rutile GeO2 (P42/mnm), As on Ge's site next to N on O's site, in its lowest form at each charge by HSE06 (remark: the supercell may bias an open shell's anisotropy; not checked against measurements) -> (+1/0) charge transition level above the VBM at -1.5% hydrostatic volume change 1.529 eV, (+1/0) charge transition level above the VBM at +1.5% hydrostatic volume change 1.551 eV, CTL (+1/0) referenced to the valence band edge, -2% in-plane biaxial strain on (001) 1.540 eV, CTL (+1/0) referenced to the valence band edge, +2% in-plane biaxial strain on (001) 1.541 eV, CTL (+1/0) referenced to the valence band edge at -1% strain, uniaxial loading along [100] 1.547 eV, CTL (+1/0) referenced to the valence band edge at +1% strain, uniaxial loading along [100] 1.547 eV
pristine nickel (111) substrate, C atom (in C2H5; bonded to 3 H and C) of the adsorbed product of the step ZnEt2 → ZnEt* + Et*, coverage 1.20 per nm² by RPBE ΔSCF on r2SCAN+rVV10 geometries (remark: its lab check passed, but had no case like this; the product may have lower forms) -> BE(C 1s) relative to the Fermi edge with single-line experimental calibration 284.34 eV
a-InGaZnO (In:Ga:Zn = 4:1:1), O atom (bonded to 3 In and 1 Zn; 2.57 Å from the defect) at an O vacancy with one H 3.7 Å away (charge -1; as H on metal; the missing O was bonded to 4 In; the metals nearest to the vacant site are Ga at 1.7 Å, In at 1.7 Å, In at 1.8 Å, In at 3.2 Å and Zn at 3.6 Å) by HSE06 on r2SCAN geometries (remark: such values missed their lab check; a learned potential made the glass; it may ionize in a larger cell; metals trap two of the electrons, and in HSE06 such forms are almost never as stable as charge +1) -> oxygen-17 quadrupolar coupling C_Q 1.59 MHz
bare monoclinic-phase HfO2 (-111) substrate, N atom (in C4H12NSi; bonded to 2 C and Si, and to Hf of the surface) of the adsorbed product of the step SiH2(NEt2)2 → SiH2(NEt2)* + NEt2*, coverage 0.76 per nm² by HSE06 ΔSCF on r2SCAN+rVV10 geometries (remark: not checked against measurements; the product may have lower forms) -> N 1s core-level shift (CLS) vs. N bonded to 2 C and Si in gas-phase BDEAS 0.86 eV
4H-carborundum, tantalum atom occupying a carbon lattice site (TaC), 4H polytype, quasi-cubic (k) C site, charge +2, 1 unpaired electron, Ta relaxed off the site, no free-carrier scattering, 1e20 defects/cm³, 300 K, relaxation-time approximation by r2SCAN + T-matrix and Boltzmann transport (remark: this method missed its lab check on dopants that give free carriers; the defect's scattering is probably a little low; leaves out scattering by the defect's spin or reorientation) -> phonon frequency at 50% cumulative lattice thermal conductivity 2.1 THz, phonon mean free path at 50% cumulative thermal conductivity 660 nm
reaction Rh(CH2CHCH2)* → Rh* + CH2CHCH2* on Al/Rh-terminated RhAl(110) precovered with 3.0 Cl per nm², 1.01 nm² cell by harmonic transition-state theory on r2SCAN+rVV10//rev-vdW-DF2 (remark: the same calculation in rev-vdW-DF2 missed its lab check on clean surfaces' barriers; DFT didn't follow the whole path) -> log10 of the backward rate constant in site⁻¹ s⁻¹ at 300 °C and unit coverages 4.6
interstitially incorporated O close to where the SiO2 film meets the 4H-SiC(11-20) substrate, 0.8 Å into the amorphous SiO2 from interface 1, bonded to 2 Si at charge 0, bonded to 2 Si at charge -2, Fermi level at the VBM of 4H-SiC, against O2 molecules by HISS (remark: one site in one model; its rebonding leaves an atom further out short of a bond; its depth differs with its charge; not checked against measurements) -> formation energy of the -1 charge state 1.40 eV
cleavage of CH3CH2OH* into CH2CH2OH* and H* on the (0001) face of ruthenium predosed with 1.9 chd per square nanometre, 1.59 nm² cell, chd: 1,3-cyclohexadiene by r2SCAN+rVV10//rev-vdW-DF2 (remark: not checked against measurements) -> energy change of the surface reaction, each species adsorbed on its own -0.25 eV